formula	symmetry	system	theory	remark	result	observed
Hg₂CdTe₃	C2, monoclinic	Ga_Hg, 1 out of 8	r2SCAN meta-GGA	-	energy of substitution 0.47 eV	-
ordered InP₀.₂As₀.₈	R3m, rhombohedral	-	r2SCAN meta-GGA	-	a 4.291 Å; cell parameter along the c axis 52.55 Å; theoretical density 5.378 g cm⁻³; average distance from each atom to its closest neighbor 2.617 Å; shortest interatomic distance 2.563 Å	-
CaFCl	-	neutral Vac_F (site 1 of 3) in a sheet, calculated in a cell of 36 atoms	PBE+D3	doubtful	vacuum work function 2.86 eV	-
ordered Hf₀.₅Ti₀.₅O₂	P2₁2₁2, orthorhombic	-	HSEsol	-	computed band-gap energy 4.33 eV	Hf0.5Ti0.5O2 (orthorhombic, Pbcn): optical gap = 3.42 eV (nanostructure, nanocrystalline sputtered film, allowed indirect transition, optical transmission)
InNi₂La₂	P4/mbm, tetragonal	-	DFT (PBEsol)	-	D(E) averaged from about 0.2 eV below to about 0.2 eV above EF 0.659 states/eV per atom	-
NiPdSi	P3m1, trigonal	-	SevenNet-0 (machine-learned potential)	-	average volume per atom 13.4 Å3/atom	-
SnSrP (1 0 0)	P4/nmm, tetragonal	slab thickness = 8.6 Å	PW91	doubtful: it includes the strain energy of another functional's geometry	surface energy 0.73 J/m²	-
KCu4Se3	P4/mmm	neutral K vacancy, 32-atom cell	r2SCAN meta-GGA	-	D(E) averaged from about 0.4 eV below to about 0.4 eV above EF 0.538 states/eV per atom	-
ordered Ge₀.₅Si₀.₅O₂ (1 0 0)	Pmn2₁, orthorhombic	slab thickness = 4.2 Å	PBE0@PBE	-	computed lowest direct bandgap 2.787 eV	-
In3NPAs	P3m1	(11-20) surface, 7.9 Å film	DFT (PBEsol)	-	electron affinity 4.50 eV	-
CuNi (1 1 0)	C2/m, monoclinic	slab thickness = 7.1 Å	r2SCAN meta-GGA	doubtful	vacuum work function 4.23 eV	-
Ni₆PGaSn	P-6, hexagonal	-	DFT (PBEsol)	-	D(E) averaged from about 0.4 eV below to about 0.4 eV above EF 0.296 states/eV per atom; energy of mixing ΔE_mix (reference states: Ni₆PSn₂ and Ni₆PGa₂, both in space group P-62m) -0.646 meV atom⁻¹	-
HgCd₂STe₂ (0 1 0)	Imm2, orthorhombic	slab thickness = 8.9 Å	r2SCAN meta-GGA	-	average distance from each atom to its closest neighbor 2.665 Å; height difference between the highest and lowest nuclei in the film 7.314 Å; shortest interatomic distance 2.487 Å	-
AlGaInSb₃	Imm2, orthorhombic	neutral In_Ga, calculated in a cell of 30 atoms	DFT (PBEsol)	-	computed largest energy gap near the Fermi level 0.298 eV; computed E_LUMO − E_HOMO 0.298 eV	-
LiPtGa2	Fm-3m	Sn substituting for Ga, 1 in 16	SCAN	doubtful: it includes the strain energy of another functional's geometry	energy of substitution 0.75 eV	-
ZrSiTe	P4/nmm, tetragonal	neutral Vac_Si, 24 atoms per supercell, pure elements as reference	optB88-vdW	doubtful: it includes the strain energy of another functional's geometry	energy of formation 2.09 eV	-
MnP-type PtGe	Pnma	(001) surface, 9.1 Å film	DFT-LDA	-	vacuum work function 4.96 eV	-
4H-CdI₂	-	-	PBE+D3(BJ)	-	a 4.245 Å; cell parameter along the c axis 13.62 Å	a = 4.24, c = 13.67 Å (Cd(OH)Cl type (C27))
Al₄CoPt	I422, tetragonal	-	DFT-LDA	-	D(E) averaged from about 0.4 eV below to about 0.4 eV above EF 0.527 states/eV per atom	-
AgInTe2	R3m	(11-20) surface, 9.3 Å film	PET-OMat-S (machine-learned potential)	-	surface energy 0.16 J/m²	-
SnSc₂PbO₆	R3, rhombohedral	-	DFT-LDA	-	average volume per atom 12.5 Å3/atom	-
LiAlO2	P41212	(001) surface, 4.7 Å film	DFT (PBEsol)	-	electron affinity 2.60 eV	-
Mo₂W₅ (1 0 0)	Fmmm, orthorhombic	slab thickness = 4.8 Å	r2SCAN meta-GGA	-	vacuum work function 4.16 eV	-
ordered Sc₀.₄In₀.₄Al₀.₂N	Imm2, orthorhombic	-	DFT (PBEsol)	without LO-TO splitting	highest-frequency Γ mode without LO–TO splitting 650 cm-1	-